Computed values

rhombohedral Ca4N2HBr in R-3m, same cell size and shape as Sr4N2HBr by r²SCAN => mean distance to the nearest neighbour 2.700 Å, mean distance from the Ca site to its first shell of neighbours 2.696 Å